DFT results

MgNiF4 (Cmmm) / r²SCAN+U / total magnetic moment per atom 0.00 μ_B/atom
Ta₅Cr₄Ru (P4/mmm, #123) / r²SCAN / total magnetic moment per atom 0.00 μ_B/atom
Sc3MgN (Pm) / r²SCAN / total magnetic moment per atom 0.08 μ_B/atom
Hf₂FeCoRh₂Al₂ (P4̄m2, #115) / r²SCAN / total magnetic moment per atom 0.00 μ_B/atom
ordered Mg₀.₅Zn₀.₅Hf₀.₅Zr₀.₅ (P4mm, #99) / r²SCAN / total magnetic moment per atom 0.04 μ_B/atom
Na₂Li₃CoO₄ (Pnnm, #58) / r²SCAN+U / total magnetic moment per atom 0.00 μ_B/atom
Sr3GaO (Pm-3m) / r²SCAN+rVV10 / total magnetic moment per atom 0.00 μ_B/atom
Zr3CuGa3 (C2/m) / r²SCAN / total magnetic moment per atom 0.07 μ_B/atom
ScCo5P2 (Immm) / r²SCAN / total magnetic moment per atom 0.00 μ_B/atom
Zr₅Co₂Bi (I4/mcm, #140) / r²SCAN / total magnetic moment per atom 0.00 μ_B/atom
CsSrTiI6 (P1) / r²SCAN+U+rVV10 / total magnetic moment per atom 0.11 μ_B/atom
K₂PaNpO₆ (Fm3̄m, #225) / r²SCAN / total magnetic moment per atom 0.20 μ_B/atom
InPuSn₂Cl₈ (P1̄, #2) / r²SCAN+U / total magnetic moment per atom 0.42 μ_B/atom